Calculated properties

trigonal BiPtNi [P-3m1] by r²SCAN with spin–orbit coupling -> bismuth orbital moment m_orb for S ∥ c 0.000 μ_B, m_orb(Ni) for M ∥ a 0.022 μ_B, m_orb(Bi) for M ∥ a 0.002 μ_B